Computed values

r²SCAN predicts that Ca2CuGa in #225 has an energy of formation of -0.22 eV/atom. GGA-PBEsol predicts that AgCd2GaSe3S in #8 has an energy of formation of -0.51 eV/atom. r²SCAN gives YInGaAlSb4 in Pm an energy of formation of -0.33 eV/atom. HSE06 predicts that Zr2TiCu in P4/mmm has an energy of formation of -0.05 eV/atom.